First-principles data

When orthorhombic Sc3GeSe2 in Fddd, no. 70 is calculated with r²SCAN+rVV10, the weighted surface energy γ̄ (Wulff shape) is 0.827 J m⁻², the area fraction of the dominant facet family in the Wulff shape is 67 %, the equilibrium crystal shape (ECS) flatness is 1, the degree of elongation of the equilibrium particle shape is 1 and the E_f of a 5 nm nanoparticle is -1.470 eV/atom.
We ran DFT-r2SCAN on delta′-dititanium nitride in I4_1/amd, no. 141 and found that its weighted surface energy γ̄ (Wulff shape) is 2.177 J m⁻², its area fraction of the dominant facet family in the Wulff shape is 54 %, its equilibrium crystal shape (ECS) flatness is 1, its degree of elongation of the equilibrium particle shape is 1.01, its sphericity Ψ of the equilibrium particle shape is 0.87 and its E_f of a 5 nm nanoparticle is -1.205 eV/atom.
When rhombohedral Ta2V2C3 in R-3m, no. 166 is calculated with DFT-r2SCAN, the weighted surface energy γ̄ (Wulff shape) is 2.03 J m⁻², the area fraction of the dominant facet family in the Wulff shape is 84 %, the equilibrium crystal shape (ECS) flatness is 1.07, the degree of elongation of the equilibrium particle shape is 1, the sphericity Ψ of the equilibrium particle shape is 0.84 and the E_f of a 5 nm nanoparticle is -0.422 eV/atom.
When hexagonal Li2Ba5W3O15 in P6_3mc, no. 186 is calculated with DFT-r2SCAN (remark: with most of the surface rearranged), the weighted surface energy γ̄ (Wulff shape) is 0.64 J m⁻², the area fraction of the dominant facet family in the Wulff shape is 38 %, the equilibrium crystal shape (ECS) flatness is 1.095, the sphericity Ψ of the equilibrium particle shape is 0.86 and the E_f of a 5 nm nanoparticle is -2.779 eV/atom.
When tetragonal ZrPdCu in P4/nmm, no. 129 is calculated with r²SCAN+rVV10, the weighted surface energy γ̄ (Wulff shape) is 2.04 J m⁻², the area fraction of the dominant facet family in the Wulff shape is 34 %, the equilibrium crystal shape (ECS) flatness is 1, the degree of elongation of the equilibrium particle shape is 1.11, the sphericity Ψ of the equilibrium particle shape is 0.93 and the E_f of a 5 nm nanoparticle is -0.219 eV/atom.
When tetragonal YMnSi in P4/nmm, no. 129 (face: (0 0 1)) is calculated with r²SCAN+rVV10, the weighted surface energy γ̄ (Wulff shape) is 1.60 J m⁻², the area fraction of the dominant facet family in the Wulff shape is 31 %, the equilibrium crystal shape (ECS) flatness is 1.35, the degree of elongation of the equilibrium particle shape is 1, the sphericity Ψ of the equilibrium particle shape is 0.93 and the E_f of a 5 nm nanoparticle is -0.441 eV/atom.
We ran DFT-r2SCAN on orthorhombic LiMn2Al8 in Pbam, no. 55 and found that its weighted surface energy γ̄ (Wulff shape) is 1.17 J m⁻², its area fraction of the dominant facet family in the Wulff shape is 21 %, its equilibrium crystal shape (ECS) flatness is 1.09, its degree of elongation of the equilibrium particle shape is 1.07, its sphericity Ψ of the equilibrium particle shape is 0.96 and its E_f of a 5 nm nanoparticle is 0.047 eV/atom.
When Sc5SeS5 in C2/m is calculated with DFT-r2SCAN, the weighted surface energy γ̄ (Wulff shape) is 0.59 J m⁻², the area fraction of the dominant facet family in the Wulff shape is 36 %, the equilibrium crystal shape (ECS) flatness is 1.125, the degree of elongation of the equilibrium particle shape is 1.04, the sphericity Ψ of the equilibrium particle shape is 0.80 and the E_f of a 5 nm nanoparticle is -2.040 eV/atom.
When tetragonal Ba3PtO4 in I4/mmm, no. 139 (face: (1 1 0)) is calculated with r²SCAN+rVV10, the weighted surface energy γ̄ (Wulff shape) is 1.02 J m⁻², the area fraction of the dominant facet family in the Wulff shape is 45 %, the equilibrium crystal shape (ECS) flatness is 1.26, the degree of elongation of the equilibrium particle shape is 1, the sphericity Ψ of the equilibrium particle shape is 0.96 and the E_f of a 5 nm nanoparticle is -2.205 eV/atom.
We ran r²SCAN+rVV10 on rhombohedral HfZr3N2 in R-3m, no. 166 and found that its weighted surface energy γ̄ (Wulff shape) is 1.91 J m⁻², its equilibrium crystal shape (ECS) flatness is 1, its degree of elongation of the equilibrium particle shape is 1.02 and its E_f of a 5 nm nanoparticle is -1.072 eV/atom.
When LaAg3Sn2 in P6/mmm is calculated with r²SCAN+rVV10, the weighted surface energy γ̄ (Wulff shape) is 0.793 J m⁻², the equilibrium crystal shape (ECS) flatness is 1, the degree of elongation of the equilibrium particle shape is 1.13, the sphericity Ψ of the equilibrium particle shape is 0.94 and the E_f of a 5 nm nanoparticle is -0.059 eV/atom.
We ran r²SCAN+rVV10 on rhombohedral La8P4S3 in R-3m, no. 166 and found that its weighted surface energy γ̄ (Wulff shape) is 0.83 J m⁻², its area fraction of the dominant facet family in the Wulff shape is 98 %, its equilibrium crystal shape (ECS) flatness is 1.016, its degree of elongation of the equilibrium particle shape is 1, its sphericity Ψ of the equilibrium particle shape is 0.81 and its E_f of a 5 nm nanoparticle is -1.765 eV/atom.
We ran DFT-r2SCAN on CaZn2P2 in P-3m1 and found that its weighted surface energy γ̄ (Wulff shape) is 0.56 J m⁻², its area fraction of the dominant facet family in the Wulff shape is 82 %, its equilibrium crystal shape (ECS) flatness is 1.065, its degree of elongation of the equilibrium particle shape is 1, its sphericity Ψ of the equilibrium particle shape is 0.84 and its E_f of a 5 nm nanoparticle is -0.753 eV/atom.
When alpha-bismuth selenide is calculated with r²SCAN+rVV10, the weighted surface energy γ̄ (Wulff shape) is 0.29 J m⁻², the area fraction of the dominant facet family in the Wulff shape is 55 %, the equilibrium crystal shape (ECS) flatness is 2.92, the degree of elongation of the equilibrium particle shape is 1, the sphericity Ψ of the equilibrium particle shape is 0.77 and the E_f of a 5 nm nanoparticle is -0.355 eV/atom.
We ran DFT-r2SCAN on rhombohedral Sc3SbSe2 in R-3m, no. 166 and found that its weighted surface energy γ̄ (Wulff shape) is 0.759 J m⁻², its area fraction of the dominant facet family in the Wulff shape is 54 %, its equilibrium crystal shape (ECS) flatness is 1, its degree of elongation of the equilibrium particle shape is 1.28, its sphericity Ψ of the equilibrium particle shape is 0.90 and its E_f of a 5 nm nanoparticle is -1.422 eV/atom.
When orthorhombic Hf2TiO6 in Pbcn, no. 60 is calculated with r²SCAN+rVV10, the weighted surface energy γ̄ (Wulff shape) is 1.59 J m⁻², the equilibrium crystal shape (ECS) flatness is 1.12, the degree of elongation of the equilibrium particle shape is 1.04 and the E_f of a 5 nm nanoparticle is -3.535 eV/atom.
We ran r²SCAN+rVV10 on tetragonal HfTaGe in I4/mmm, no. 139 and found that its weighted surface energy γ̄ (Wulff shape) is 2.39 J m⁻², its equilibrium crystal shape (ECS) flatness is 1.09, its degree of elongation of the equilibrium particle shape is 1, its sphericity Ψ of the equilibrium particle shape is 0.93 and its E_f of a 5 nm nanoparticle is -0.305 eV/atom.
We ran DFT-PBEsol on SrAuIn in Pnma and found that its weighted surface energy γ̄ (Wulff shape) is 0.725 J m⁻², its area fraction of the dominant facet family in the Wulff shape is 34 %, its equilibrium crystal shape (ECS) flatness is 1.12, its degree of elongation of the equilibrium particle shape is 1.09, its sphericity Ψ of the equilibrium particle shape is 0.94 and its E_f of a 5 nm nanoparticle is -0.523 eV/atom.
We ran DFT-r2SCAN on monoclinic ZnBiSb in C2/m, no. 12 and found that its weighted surface energy γ̄ (Wulff shape) is 0.13 J m⁻², its area fraction of the dominant facet family in the Wulff shape is 53 %, its equilibrium crystal shape (ECS) flatness is 1.862, its degree of elongation of the equilibrium particle shape is 1.2 and its E_f of a 5 nm nanoparticle is 0.191 eV/atom.
We ran DFT-PBEsol on orthorhombic VCr2AlB4 in Pmmm, no. 47 and found that its weighted surface energy γ̄ (Wulff shape) is 3.072 J m⁻², its area fraction of the dominant facet family in the Wulff shape is 45 %, its equilibrium crystal shape (ECS) flatness is 1.12, its degree of elongation of the equilibrium particle shape is 1.05, its sphericity Ψ of the equilibrium particle shape is 0.93 and its E_f of a 5 nm nanoparticle is -0.421 eV/atom.
We ran DFT-r2SCAN on orthorhombic La3Co2Ga3 in Cmcm, no. 63 and found that its weighted surface energy γ̄ (Wulff shape) is 0.88 J m⁻², its area fraction of the dominant facet family in the Wulff shape is 27 %, its equilibrium crystal shape (ECS) flatness is 1.056, its degree of elongation of the equilibrium particle shape is 1.24, its sphericity Ψ of the equilibrium particle shape is 0.92 and its E_f of a 5 nm nanoparticle is -0.257 eV/atom.
We ran DFT-r2SCAN on monoclinic monocalcium aluminate (CaAl2O4) in P2_1, no. 4 (remark: with most of the surface rearranged) and found that its weighted surface energy γ̄ (Wulff shape) is 1.431 J m⁻² and its equilibrium crystal shape (ECS) flatness is 1.16.
When monoclinic HfSnO4 in P2/c, no. 13 is calculated with DFT-r2SCAN, the weighted surface energy γ̄ (Wulff shape) is 1.49 J m⁻², the area fraction of the dominant facet family in the Wulff shape is 29 %, the equilibrium crystal shape (ECS) flatness is 1.06, the degree of elongation of the equilibrium particle shape is 1.093, the sphericity Ψ of the equilibrium particle shape is 0.94 and the E_f of a 5 nm nanoparticle is -2.676 eV/atom.
We ran r²SCAN+rVV10 on orthorhombic Cu2SiTeS2 in Imm2, no. 44 and found that its weighted surface energy γ̄ (Wulff shape) is 0.552 J m⁻².